DFT results

- gaseous tetrakis(tert-butoxo)zirconium (Zr(OtBu)4), C atom (bonded to 3 H and C; one of 12 alike), isolated molecule: HSE06 ΔSCF on r2SCAN+rVV10 geometries (remark: its lab check passed, but lacked some of these elements) core-level C 1s binding energy (from the vacuum level, calibrated to one measured line) 290.04 eV, core-level C 1s binding-energy shift (relative to C bonded to 4 H in gaseous CH4) -0.80 eV
- amorphous HfO2 bearing 6.7 OH groups per square nanometer, C atom (bonded to 3 H and Al; C-Al 1.99 Å) of intact adsorbed AlMe3, coverage 0.84 per nm²: HSE06 ΔSCF on r2SCAN+rVV10 geometries (remark: its lab check passed, but had no case like this; one small patch, and a learned potential made the glass; a bond of the surface opens) core-level C 1s binding energy (from the vacuum level of the adsorbate-free surface, calibrated to one measured line) 288.03 eV
- clean C54-TiSi2(001), C atom (bonded to 2 C and N; one of 2 alike) of intact adsorbed benzotriazole, coverage 0.64 per nm²: PBEsol ΔSCF on r2SCAN+rVV10 geometries (remark: its lab check passed, but had no case like this; the thin slab distorts; the surface is metastable, as it has a lower form) core-level C 1s binding energy (from the Fermi level, calibrated to one measured line) 285.76 eV
- bare α-Al2O3(0001), C atom (bonded to H and 2 C) of intact adsorbed pyrrole, coverage 0.73 per nm²: PBEsol ΔSCF on r2SCAN+rVV10 geometries core-level C 1s binding energy (from the vacuum level of the adsorbate-free surface, calibrated to one measured line) 290.06 eV